Computed values

(110)-oriented orthorhombic Mo<sub>9</sub>Se<sub>11</sub> surface, top layer Se, then Mo, 2 Se, Se, 2 Mo and 2 Mo by r2SCAN => γ<sub>surf</sub> 0.42 J/m^2
GaN, Fe<sub>Ga</sub> defect by DD-RSH-CAM => trap level E<sub>t</sub> − E<sub>v</sub> (+1/0) 0.17 eV, trap depth E<sub>c</sub> − E<sub>t</sub> (+1/0) 3.46 eV, trap level E<sub>t</sub> − E<sub>v</sub> (0/-1) 3.32 eV, trap depth E<sub>c</sub> − E<sub>t</sub> (0/-1) 0.31 eV [experiment: GaN (P63mc): defect level below the conduction band = 0.5 eV (for Fe, acceptor-like trap, approximate); GaN (wurtzite, P63mc): defect level below the conduction band = 0.7 eV (for Fe, deep acceptor)]
CaPd<sub>2</sub>Si<sub>2</sub> (No. 139) by r2SCAN => formation energy per atom -0.81 eV per atom
K<sub>2</sub>Te<sub>3</sub> (No. 62) by r²SCAN+rVV10 with HSE06 band edges => p-type pinning level above the valence band edge -0.53 eV
NiUSe3 (Pnma), (101) surface, ending in 2 Se over U by r2SCAN => μ<sub>loc</sub> (topmost U atoms) 2.09 Bohr magnetons
Cd<sub>4</sub>Se<sub>3</sub>S (No. 31), S<sub>i</sub> defect, Δμ at the growth limit of lowest defect ΔH<sub>f</sub> by r²SCAN+rVV10 with HSE06 band edges => defect formation energy at mid-gap 1.43 eV
SmMoO4Cl (C2/m), neutral Sm vacancy, Sm-rich by r2SCAN => unrelaxed E<sub>form</sub> 15.93 eV
(131)-oriented Mg<sub>5</sub>CdS<sub>6</sub> surface (No. 12), top layer Mg<sub>5</sub>CdS<sub>6</sub>, then Mg<sub>5</sub>CdS<sub>6</sub>, from the bulk band edges by r2SCAN => conduction band minimum below the vacuum level 2.71 eV
ThSi2-type YSi<sub>2</sub>, dilute solid solution of aluminum by r2SCAN (remark: it replaces Si) => ΔH<sub>sol</sub> at saturation -0.11 eV, ΔV 3.4 Å³ per solute atom, maximum binding energy between the solute and a neighbouring vacancy -0.01 eV
alpha-PtO<sub>2</sub> (No. 186), Cl<sub>O</sub> defect, Wyckoff site 2b, x = 1/3, y = 2/3, z = 0.39 by DD-RSH-CAM => trap level E<sub>t</sub> − E<sub>v</sub> (+1/0) 2.22 eV, trap depth E<sub>c</sub> − E<sub>t</sub> (+1/0) 1.36 eV, trap level E<sub>t</sub> − E<sub>v</sub> (0/-1) 3.51 eV, trap depth E<sub>c</sub> − E<sub>t</sub> (0/-1) 0.06 eV
magnesite (MgCO<sub>3</sub>) (No. 167), Al<sub>Mg</sub> defect by HSE06 (remark: further charges may be stable) => trap level E<sub>t</sub> − E<sub>v</sub> (+1/0) 6.77 eV, trap depth E<sub>c</sub> − E<sub>t</sub> (+1/0) 0.40 eV
Ga0.75Sc0.25TaO4 (P2/c), random alloy by r2SCAN => formation energy per atom -2.88 eV per atom
Al8SbAs7 (F-43m), (110) surface, ending in Al4As4 over Al4SbAs3, from the bulk band edges by r2SCAN => conduction band minimum below the vacuum level 3.97 eV
(001)-oriented PbFCl-type LaSF surface, top layer S, then La by r2SCAN => direction-averaged surface stress (tensile positive) 2.6 N/m
(010)-oriented CaMg<sub>2</sub>Ga<sub>2</sub>N<sub>4</sub> surface (No. 8), top layer CaMg<sub>2</sub>Ga<sub>2</sub>N<sub>4</sub>, then CaMg<sub>2</sub>Ga<sub>2</sub>N<sub>4</sub>, from the bulk band edges by r2SCAN => conduction band minimum below the vacuum level 2.60 eV
(100)-oriented BaAg<sub>3</sub>Al<sub>2</sub> surface (No. 63), top layer BaAg, then AgAl by r2SCAN => electron work function 2.86 eV
InBF<sub>4</sub> (No. 62) by r2SCAN => closest B–F contact distance 1.39 Å, closest In–F contact distance 2.82 Å
tetragonal ordered CdTe0.25Se0.25S0.5 (I-42m), F(Te), growth conditions giving the lowest defect formation energy by r²SCAN+rVV10 with HSE06 band edges => ΔE<sub>f</sub>(q = +1) with the Fermi energy at the VBM -0.13 eV, ΔE<sub>f</sub>(q = -1) with the Fermi energy at the VBM 2.76 eV
B3 AlP, migration of the Al vacancy, ion charge: 3, path: the easiest by r²SCAN on a learned potential's paths => E<sub>mig</sub> 1.73 eV
cubic Sc<sub>2</sub>O<sub>3</sub>, Al<sub>Sc</sub>–V<sub>Sc</sub> by PBE0 (remark: the host may rearrange around Al_Sc–v_Sc(+1); the host may rearrange around v_Sc(+1)) => E<sub>b</sub> ((Al<sub>Sc</sub>–V<sub>Sc</sub>)<sup>•</sup> formed from Al<sub>Sc</sub><sup>×</sup> + V<sub>Sc</sub><sup>•</sup>, positive if bound) 0.58 eV
Cr<sub>0.5</sub>Zr<sub>0.5</sub>B<sub>2</sub> (No. 191), disordered solid solution by r2SCAN => ΔH<sub>mix</sub> 102.8 meV per atom, enthalpic interaction parameter 1.234 eV per shared site, density 5.59 g/cm³, (V − V<sub>Vegard</sub>)/V<sub>Vegard</sub> 2.6 %
(001)-oriented CaCu<sub>2</sub>O<sub>4</sub> surface (No. 53), top layer half a plane of O, then Cu by r2SCAN => E<sub>SS</sub> − E<sub>V</sub> (filled surface states) 0.20 eV, direction-averaged surface stress (tensile positive) -0.2 N/m
(121)-oriented perovskite SmNiO<sub>3</sub> surface (No. 62), top layer O, then 4 O and 2 Sm by r2SCAN => electron work function 5.75 eV
(10-2)-oriented BaCaVO(PO<sub>4</sub>)<sub>2</sub> surface (No. 14), top layer Ba, then O, from the bulk band edges by r²SCAN+U => conduction band minimum below the vacuum level 2.22 eV
zircon-type YVO<sub>4</sub>, Mo<sub>V</sub> defect by r²SCAN with HSE06 band edges (remark: further charges may be stable) => unpaired electron count at charge +1 0.00, unpaired electron count at charge 0 1
Bi<sub>2</sub>TeS<sub>2</sub> (No. 160), Fe<sub>Bi</sub> defect, Wyckoff position 3a (0, 0, 0) by r²SCAN+rVV10 with HSE06 band edges => trap level E<sub>t</sub> − E<sub>v</sub> (0/-1) 0.88 eV, trap depth E<sub>c</sub> − E<sub>t</sub> (0/-1) 0.27 eV
ZnWN2 (P63mc), (0001) surface, ending in N over W and, on the other side, ending in Zn over N by r2SCAN => average surface formation energy 1.99 J/m^2, average tensile surface stress (τ<sub>11</sub> + τ<sub>22</sub>)/2 -0.3 N/m
(100)-oriented RhSbO<sub>4</sub> surface (No. 109), top layer O, then RhSbO<sub>2</sub>, from the bulk band edges by HSE06 => conduction band minimum below the vacuum level 5.58 eV
Rb2NaAl6F21 (C2), O on F's site, site 4c at 0.03 0.65 0.29, in the growth that favours it most by r²SCAN with HSE06 band edges (remark: By its imaginary polar vibration the perfect crystal would distort at 0 K, and these numbers are for the undistorted form) => defect formation energy at mid-gap 1.30 eV
Ba2MgUO6 (Fm-3m), (111) face, terminated by a half layer of Mg over BaO3, from the bulk band edges by r2SCAN => conduction band minimum below the vacuum level 2.25 eV
(100)-oriented Co<sub>3</sub>Si<sub>4</sub> surface (No. 12), top layer Si, then Co by r2SCAN => electron work function 4.66 eV
Sr2CoTaO6 (Fm-3m), W(Ta) by r²SCAN with HSE06 band edges (remark: further charges may be stable) => FWHM at 300 K of the luminescence from hole capture by a centre of charge 0 0.60 eV